DFT results

| formula | symmetry | system | observed | theory | remark | calculated electronic band gap [eV] |
|---|---|---|---|---|---|---|
| W2TaHfSi4C8 | Cm | - | - | r2SCAN | - | 0.00 |
| Ti2NbNi3Cu3Al3 | Imm2 | at 15 GPa | - | HSE06 | - | 0.00 |
| Ti2N2S | Cmc21 | - | - | HSE06 | - | 2.19 |
| ordered Mg0.5Zn0.25Cd0.25O | C2/m | in the Mg2ZnGeO4 lattice | - | MS2 | - | 2.09 |
| molybdenum triselenide (MoSe3) | Pnma | - | - | rev-vdW-DF2 | - | 0.16 |
| NiHf8Ge3 | P422 | shear strain of +1.5% between the [100] and [001] directions | - | r2SCAN | - | 0.00 |
| SnCdPbS3 | P3m1 | - | - | HSE06 | - | 0.86 |
| silicon dioxide (SiO2) | Ia-3d | - | SiO2 (α-quartz, P3121): band gap = 8.9 eV | r2SCAN | - | 6.43 |
| ferrocene (C10H10Fe) | P21/c | external pressure of 1 GPa | - | HSEsol | - | 4.85 |
| InGeP | P3m1 | on the lattice of AlGeP | - | HSE06 | - | 1.40 |
| C14 ZrMn2 | P63/mmc | no spin | - | LDA | - | 0.00 |
| Li6Pb4TaNbN8 | C2 | - | - | rMGGAC | - | 1.88 |
| Ag4Mg2Sr | I4/mmm | uniaxial strain ε = +1% along [110] | - | PBEsol | - | 0.00 |
| hafnium dioxide (HfO2) | Pbcn | uniaxial strain ε = -0.75% along [001] | unstrained HfO2 (monoclinic, P21/c): band gap = 6.0 eV (approximate) | DD-RSH-CAM | - | 7.56 |
| CdPbSeTe | P-4m2 | in the HgCdSeTe lattice | - | M06-SX | - | 0.83 |
| Sn3Pd | Cmce | +1% biaxial strain in (001), no Poisson relaxation | - | PBEsol | - | 0.00 |
| SnNiFe2 | P4/mmm | - | - | HISS | - | 0.00 |
| stannite-type ZnCu2GeTe4 | - | (110) biaxial strain, ε = +0.5% | - | HSE06 | - | 0.32 |
| Ba8Te3SeH8 | C2/m | - | - | DD-r2SCANH | - | 2.92 |
| PbGaPt2Mg4 | P-6m2 | in the Mg4Pt2GaGe lattice | - | PBEsol | - | 0.00 |
| Ag5ZrLu4 | P4/mmm | shear strain of +5.4% between the [001] and [110] directions | - | PBEsol | - | 0.00 |
| MoTi2Se2Te4 | P3m1 | in the Ta2MoSe2Te4 lattice | - | OFR2 | - | 0.00 |
| Pt2Si3 | P63/mmc | external pressure of 4 GPa | - | M06-SX | - | 0.00 |
| ordered Hf0.5Zr0.5Co2 | P-3m1 | - | - | HISS | doubtful: the cell isn't fully relaxed | 0.00 |
| IrAgCuBr6 | R3 | (0001) biaxial strain, ε = -1.2% | - | rVV10 | - | 0.00 |
| MoMnIr6 | P-6m2 | - | - | N12 | not the ground state | 0.00 |
| Zn2BeMgSe4 | Fmm2 | - | - | PBEsol | - | 2.04 |
| triplatinum tetroxide (Pt3O4) | Pm-3n | uniaxial strain ε = -1% along [001] | - | PBEsol | - | 0.00 |
| copper zinc tin sulfide (Cu2ZnSnS4) | P-42c | - | - | r2SCAN | - | 0.48 |
| V5Nb | Cmmm | -1.5% biaxial strain in (001), no Poisson relaxation | - | r2SCAN | - | 0.00 |
| Al3GaMn | Imma | without spin polarization | - | LDA | - | 0.00 |
| Y2MnS4 | Cmc21 | no spin | - | r2SCAN | - | 0.00 |